At the vdW-DF3-opt1 level, the (110) surface of AlCuIrRu (space group P4mm) (6.1 Å thin film) (remark: doubtful: it includes the strain energy of another functional's geometry) shows a surface energy σ of 2.4 J m⁻².